Simulation summary

## Sr3SbBr3 (R-3c)
HSEsol results
net magnetization: 0.00 Bohr magnetons per atom

## HgAl2CrF8 (#65)
HSE06 results
net magnetization: 0.00 Bohr magnetons per atom

## SrMn2Bi2 (P-3m1)
r2SCAN results
net magnetization: 0.00 Bohr magnetons per atom

## CaPtIn4 (#63)
PBE results
net magnetization: 0.00 Bohr magnetons per atom

## Ba2Cu2CdS4 (#115)
r2SCAN results
net magnetization: 0.00 Bohr magnetons per atom

## Bi2SeS2 (#164)
r2SCAN results
net magnetization: 0.00 Bohr magnetons per atom

## TlLuO2 (#164)
HSE06+D3 results
net magnetization: 0.00 Bohr magnetons per atom

## BaNi2Si2 (#63)
r2SCAN results
net magnetization: 0.00 Bohr magnetons per atom